bare Rh(100) following oxygen adsorption, 0.9 × 10¹⁴ cm⁻² O added, lateral cell area of 1.15 nm² by r2SCAN+rVV10 (remark: from a provisional projection; its electronic state is in doubt) → back-bond strength as mean ICOHP before modification, Rh–Rh bonds that stay intact at surface Rh bonding to 1 added O -1.33 eV, mean ICOHP of the intact Rh–Rh back bonds after modification, for surface Rh bonded to 1 added O -1.19 eV